Simulation summary

crystal & symmetry & system & theory & remark & result \\
\hline
Be$_3$HgS$_2$Te$_2$ & P3m1 & - & r2SCAN meta-GGA & - & near-Fermi-level density of states (DOS, window half-width ≈ 0.2 eV) 0.194 states/eV per atom \\
In2Sc3P2N3 & C2/m & - & PET-OMAD-S (machine-learned potential) & - & bulk modulus 96 GPa \\
HgMg$_2$STe$_2$ & Imm2 & - & GGA-PBEsol & - & polycrystalline transverse sound velocity 1.607 km s⁻¹; θ$_D$ from elastic constants 173.4 K \\
MoPtAl2 & P4/mmm & - & GGA-PBEsol & - & mass density 9.914 g/cc; mean nearest-neighbour distance 2.665 Å; lattice parameter a 4.178 Å; length of lattice vector c 3.310 Å; mean Mo-site bond distance (CN = 8) 2.665 Å \\
B$_2$NP & I$\bar{4}$2d & - & SOGGA11 & without LO-TO splitting & maximum zone-center phonon frequency (no LO-TO splitting) 924 1/cm \\
ZnYMgCa & P4mm & - & LAK & - & Fermi velocity averaged over the Fermi surface 3.608 10⁵ m/s \\
Ti4S5Te3 & P3m1 & - & rVV10 & without LO-TO splitting & maximum zone-center phonon frequency (no LO-TO splitting) 344 1/cm \\
AgCu$_{2}$AsTe$_{4}$ & I-42m, #121 & (001) plane strained biaxially by +1.6% & GGA-PBEsol & - & near-Fermi-level density of states (DOS, window half-width ≈ 0.2 eV) 0.302 states/eV per atom; E(ε) − E(0) 2.318 meV atom⁻¹; half-trace of the in-plane stress tensor (compression negative) 0.846 GPa \\